We ran rev-vdW-DF2 on orthorhombic ordered W0.25Mo0.75S1.5Te0.5 (space group Imm2, no. 44) ((010) biaxial strain, ε = +1.5%) (remark: doubtful: the gap is so narrow that the bands may be inverted) and found that its mean electron effective mass is 0.52 electron masses.
When RbAlSiO4 (space group P63) (on the lattice of KAlSiO4) is calculated with DFT (PBEsol), the mean electron effective mass is 0.46 electron masses.
When α-GeTe ((0001) biaxial strain, ε = +0.75%) is calculated with revPBE, the mean electron effective mass is 0.26 electron masses.
When trigonal MgCd2S3 (space group P3m1, no. 156) (+3.6% biaxial strain in (0001), no Poisson relaxation) is calculated with WC, the mean electron effective mass is 0.15 electron masses.
We ran DFT (PBEsol) on cubic CaTiO3 (space group Pm-3m) and found that its mean electron effective mass is 0.52 electron masses.
When LiZnAsO4 (space group I-4) is calculated with DFT (PBE), the mean electron effective mass is 0.47 electron masses.
When orthorhombic ordered Hf0.5Ti0.5GeO4 (space group Immm, no. 71) is calculated with r2SCAN meta-GGA, the mean electron effective mass is 0.56 electron masses.
When monoclinic PtZrS4 (space group P2/c, no. 13) (under 1 GPa pressure) is calculated with PBE+D3(BJ), the mean electron effective mass is 1.09 electron masses.
When tetragonal ordered SrSn0.5Ge0.5F4 (space group P4mm, no. 99) is calculated with MS2, the mean electron effective mass is 0.70 electron masses.
When Ca2TiSnO6 (space group I4/m) is calculated with DFT (PBEsol), the mean electron effective mass is 0.75 electron masses.
When Si clathrate VIII (under 0.5 GPa pressure) is calculated with SCC-DFTB (tight binding) (remark: doubtful), the mean electron effective mass is 0.65 electron masses. Measurements on Si (phase not stated) at ambient pressure find an electron mass of 0.19 m_e (smallest effective mass).
When orthorhombic ordered Ge0.75Si0.25O2 (space group Cmmm, no. 65) is calculated with AM05, the mean electron effective mass is 0.26 electron masses.
When rhombohedral B5P3As2 (space group R3m, no. 160) (+3% biaxial strain in (0001), no Poisson relaxation) is calculated with GFN1-xTB (tight binding), the mean electron effective mass is 0.46 electron masses.
We ran r2SCAN meta-GGA on orthorhombic GeO2 (space group Pccn, no. 56) (+4.5% biaxial strain in (001), no Poisson relaxation) and found that its mean electron effective mass is 0.37 electron masses.
When gamma-CuI (space group F-43m, no. 216) is calculated with r2SCAN+D3(BJ), the mean electron effective mass is 0.18 electron masses. Experimentally, it has an electron mass of 0.33 m_e (from emission band temperature shift, exciton-electron collision emission).
We ran GLLB-SC on trigonal TiSi7C8 (space group P3m1, no. 156) and found that its mean electron effective mass is 1.33 electron masses.
When LaPb2TaO6 (space group C2/m) (-1.2% biaxial strain in the (001) plane) is calculated with DFT (PBE), the mean electron effective mass is 0.36 electron masses.
We ran revTPSS on Al2PCl (space group P3m1) and found that its mean electron effective mass is 0.36 electron masses.
We ran PBE+D3(BJ) on monoclinic Al2ScBN4 (space group Cm, no. 8) (lattice parameters set to GaAl2BN4 values) (remark: doubtful) and found that its mean electron effective mass is 1.21 electron masses.
We ran r2SCAN+rVV10 on monoclinic Ti3SrBa2O9 (space group Pm, no. 6) ((001) biaxial strain, ε = -1.2%) and found that its mean electron effective mass is 0.65 electron masses.
We ran DFT (PBE) on tetragonal ZrSi4GeN8 (space group I-4, no. 82) (+1.6% biaxial strain in (001), no Poisson relaxation) and found that its mean electron effective mass is 0.42 electron masses.
We ran DFT-LDA on orthorhombic NbCu3Se2S2 (space group Cmm2, no. 35) (+1% biaxial strain in (001), no Poisson relaxation) and found that its mean electron effective mass is 1.07 electron masses.
We ran r2SCAN meta-GGA on K5NaTe3 (space group P-62m) and found that its mean electron effective mass is 0.28 electron masses.
We ran DFT (PBEsol) on monoclinic ordered Ga0.75Al0.25N (space group Pm, no. 6) (applied [010]–[001] shear of +4.5%) and found that its mean electron effective mass is 0.21 electron masses.
We ran r2SCAN meta-GGA on monoclinic ordered In0.5Ga0.5S0.5Te0.5 (space group Pm, no. 6) ((001) biaxial strain, ε = +2.4%) (remark: doubtful: the k-points may have missed a band edge, or a crossing of bands) and found that its mean electron effective mass is 0.41 electron masses.
When TiSiC2 (space group R3m) (-2% biaxial strain in the (0001) plane) is calculated with optB88-vdW (remark: doubtful), the mean electron effective mass is 0.79 electron masses.
When orthorhombic In6P5As (space group C222, no. 21) is calculated with r2SCAN meta-GGA, the mean electron effective mass is 0.07 electron masses.
When rhombohedral Bi2InScO6 (space group R3, no. 146) (applied [0001]–[11-20] shear of +6.75%) is calculated with DFT-LDA (remark: doubtful), the mean electron effective mass is 0.79 electron masses.
We ran DFT (PBE) on rutile TiO2 ((110) biaxial strain, ε = -1.2%) and found that its mean electron effective mass is 0.85 electron masses. As measured, unstrained TiO2 (anatase, I41/amd) has an electron mass of 1 m_e (approximate).
When tetragonal Zr2PbCaO6 (space group P4/mmm, no. 123) is calculated with DFT-LDA (remark: doubtful), the mean electron effective mass is 0.70 electron masses.
When monoclinic ordered Mg0.125Cd0.125Zn0.75O (space group Cm, no. 8) is calculated with DFT (PBEsol), the mean electron effective mass is 0.15 electron masses.
When orthorhombic ordered Sn0.25Ge0.25Si0.5O2 (space group Cmm2, no. 35) ((001) biaxial strain, ε = -3%) is calculated with optB86b-vdW, the mean electron effective mass is 0.34 electron masses.